bismuth iridium telluride (BiIr2Te3) in P-3m1 by r2SCAN+rVV10 → formation enthalpy -0.25 eV atom⁻¹
hexagonal ErHgTl in No. 186 by r²SCAN → phonon-limited resistivity at room temperature along the most conductive direction (r2SCAN) 33.17 μΩ cm, r2SCAN electrical resistivity anisotropy ratio (max/min) 3.24, phonon-limited resistivity at 77 K from the Ziman formula (r2SCAN) 9.92 μΩ cm, temperature coefficient of the phonon-limited resistivity at room temperature in r2SCAN 0.339 % per K, Drude relaxation time at room temperature 23.3 fs, r2SCAN plasma frequency 2.21 eV
cubic nickel orthogermanate in No. 227 by r2SCAN+U+rVV10 → maximum on-site magnetic moment 1.70 μ_B, μ_0M_s 0.00 T, ferromagnetic stabilization energy relative to the lowest competing magnetic order -3 meV per magnetic atom [measured: ordered moment 2.2 μB (spinel, for Ni, neutron diffraction)]
tetragonal ordered GaSb<sub>0.5</sub>P<sub>0.5</sub> in No. 122 by r²SCAN → calculated density 5.03 g cm⁻³, formation energy ΔE<sub>cp</sub> relative to the most competing phases 37 meV per atom, E<sub>coh</sub> 3.25 eV atom⁻¹
rhombohedral barium metaniobate in No. 160 by r2SCAN+rVV10 → net magnetization 0.00 Bohr magnetons per atom
orthorhombic AlGe<sub>3</sub>O<sub>8</sub> in No. 65, (100) slab by r2SCAN+rVV10 → WF 8.48 eV
tetragonal HfZnGa<sub>2</sub> in No. 139, (101) slab by GGA-PBEsol → surface formation energy 1.55 J m-2
MgBe25Te26 in P3 by r²SCAN → high-frequency dielectric constant ε<sub>∞</sub> (r2SCAN) 6.77